DFT results

Within r2SCAN, Mg3Zr2NbN6 [C2/m, No. 12] is found to have a Bader volume averaged over Mg sites of 4.8 Å^3, a Bader volume averaged over Zr sites of 10.4 Å^3, a Bader volume averaged over Nb sites of 10.4 Å^3 and a Bader volume averaged over N sites of 14.6 Å^3.
Within r2SCAN, Sr2ScS3 [P-3m1, No. 164] is found to have a stiffness matrix element C11 of 117 GPa, a stiffness matrix element C12 of 33.5 GPa, a stiffness matrix element C13 of 44.4 GPa, a stiffness matrix element C33 of 123 GPa, a stiffness matrix element C44 of 57.1 GPa and a stiffness matrix element C14 of 16.3 GPa.